Hf2Zr2Co2In5 in P2/m was studied in r²SCAN, where its Vzz at the Hf nucleus equals -13.4 ×10²¹ V/m², its (Vxx − Vyy)/Vzz at the Hf site equals 0.73, its size of the Hf NMR quadrupolar coupling CQ equals 1095 MHz, its highest Hf NQR frequency equals 221 MHz, its Vzz at the Zr nucleus equals -6.01 ×10²¹ V/m² and its (Vxx − Vyy)/Vzz at the Zr site equals 1.